Simulation summary

Q: What does PBEsol ΔSCF on r²SCAN+rVV10 geometries give for a surface Ir atom (bonded to 9 Ir, and to Co of the adsorbate; level with the adsorbate-free surface's top heavy atom) beside intact adsorbed CoCp(CO)2 on bare Ir(111) slab (areal coverage of 0.98 per square nanometer) (remark: its lab check passed, but had no case like this; partly dissociated, with a bond stretched by over 18%; at best metastable, as a reacted form is lower)?
A: The Ir 4f7/2 BE (vs. EF, one-point calibration to experiment) is 60.39 eV and the ΔBE(Ir 4f7/2) vs. the substrate peak is -0.42 eV.